Calculated properties

compound, case, method, remark, result
amorphous SiO2 surface bearing 4.1 OH groups per nm², "reaction O-H* + (O)2TaCl3* → (O)3TaCl2* + HCl (later ligand exchange; following O-H* + TaCl5 → O-TaCl4* + HCl and then O-H* + O-TaCl4* → (O)2TaCl3* + HCl; the grafted Ta is bonded to two O of the surface), slab model with a 1.45 nm² lateral cell", ωB97M-V//r2SCAN+rVV10, r2SCAN+rVV10 missed its lab check on barriers; may be largely strain; one patch of a glass that a learned potential made, activation barrier 1.24 eV; reverse barrier (from the adsorbed products) 0.62 eV
"silicon (100) surface, 2×1 dimer reconstruction, with one hydrogen atom on each dimer atom", "reaction Si-H* + HfCpCl3 → Si-Cl* + HfH(C5H5)Cl2 (HfCpCl3 = trichloro(cyclopentadienyl)hafnium), 1.18 nm² of surface per supercell", optB88-vdW//r2SCAN+rVV10, r2SCAN+rVV10 missed its lab check on barriers, activation barrier (from the adsorbed state) 1.18 eV; transition-state energy (relative to the separated reactants) 0.55 eV
"H-covered Si0.5Ge0.5(001)-2×1, strained to the lattice of Si (−2.0%)", "reaction SiH4(g) + H* → SiH3* + H2(g) (exchange with a surface group; the molecule's Si atom gives one of its own H atoms to the leaving group, and takes the surface's) at a surface Si atom, 2.36 nm² cell", RPBE//r2SCAN+rVV10, not checked against measurements; one random arrangement of the alloy, "activation barrier (from the adsorbed state) 2.21 eV; transition-state energy (relative to the separated reactants) 2.38 eV; reverse barrier (from the adsorbed products) 2.31 eV; overall barrier (largest rise from any state to a later one, desorption included) 2.38 eV"
a-Si3N4 with 4.3 F/nm² and 4.3 NH/nm², "reaction F* + BuSH → SBu* + HF (BuSH = butanethiol), 1.16 nm² of surface per supercell", HSE06-D3(BJ)//r2SCAN+rVV10, r2SCAN+rVV10 missed its lab check on barriers; its edge-sharing tetrahedra may be unusually reactive; one patch of a glass that a learned potential made; the slab has a lower form, activation barrier (from the adsorbed state) 1.87 eV; transition-state energy (relative to the separated reactants) 1.07 eV
a-HfO2 with an OH site density of 6.7 sites/nm², "reaction O-H* + Ru(EtCp)(dmpd) → O-Ru(EtCp)* + Hdmpd (Ru(EtCp)(dmpd) = (2,4-dimethylpentadienyl)(ethylcyclopentadienyl)ruthenium), 1.19 nm² of surface per supercell", r2SCAN+rVV10, this method missed its lab check on barriers; one patch of a glass that a learned potential made, activation barrier (from the adsorbed state) 1.33 eV; transition-state energy (relative to the separated reactants) -0.10 eV
otherwise H-terminated Ge(001)-(2×1), "reaction Cl* + H* → HCl(g) (recombinative desorption; both atoms leave one Ge atom) with both atoms from the first of two neighbouring top atoms that aren't dimerised (GeH-Cl and GeH-H), slab model with a 2.56 nm² lateral cell", HSE06-D3(BJ)//r2SCAN+rVV10, r2SCAN+rVV10 missed its lab check on barriers, activation barrier 2.00 eV; reverse barrier (from the adsorbed products) 0.74 eV